Simulation summary

Calculations on the Si(111) surface, reconstructed (2×2) with adatoms and rest atoms and initially bare, after adsorbing 0.7 HCl per square nanometre (lateral cell area of 1.53 nm²) with r²SCAN+rVV10 (remark: a rebuilt layer, which a real surface needn't reach) yield a back-bond scission count per cell of 6. With r²SCAN+rVV10, we obtain for Cl adsorbed on clean Pd(100), coverage 6.6 nm⁻² (lateral cell area of 1.21 nm²) (remark: its electronic state is in doubt; r2SCAN+rVV10's magnetism here may be an artefact) a back-bond scission count per cell of 0. With r²SCAN+rVV10, we obtain for the clean (001) surface of anatase TiO2 with 3.1 O nm⁻² exchanged for Cl at a ratio of 2 Cl per O (lateral cell area of 1.28 nm²) (remark: a rebuilt layer, which a real surface needn't reach; the starting surface has a lower form) a back-bond scission count per cell of 4. With r²SCAN+rVV10, we obtain for the rearranged, fluorinated (-111) surface of monoclinic HfO2 with fluorine on it, after adsorbing 6.1 molecules of HF per square nanometer (lateral cell area of 1.31 nm²) (remark: a rebuilt layer, which a real surface needn't reach) a back-bond scission count per cell of 14.